Simulation summary

formula	symmetry	case	theory	ionization energy [eV]
GeSi(010) surface	P2₁/m, no. 11	7.8-Å-thick slab passivated with hydrogen	MS-B86bl	4.64